{"compound": "oxygen-vacancy–hydrogen complex near the interface of o-Hf0.5Zr0.5O2(100) grown on a-SiO2", "system": "located 0.3 Å inside the orthorhombic Hf0.5Zr0.5O2 layer from interface 2", "method": "r²SCAN", "remark": "one site in one model; the passivant doesn't stay bonded at the defect; includes a wider rearrangement of the stack; its depth differs with its charge; not checked against measurements", "binding energy (positive if bound) relative to interstitial H 2.8 Å into the amorphous SiO2 (Fermi level at the CBM of orthorhombic Hf0.5Zr0.5O2) [eV]": -1.31}